Simulation summary

At the rVV10 level, Au2Br3Cl (space group Pm, monoclinic) shows a V/N of 28.4 Å^3/atom. According to HSE06, CaZnO2 (space group Cmcm, orthorhombic) has a V/N of 12.4 Å^3/atom.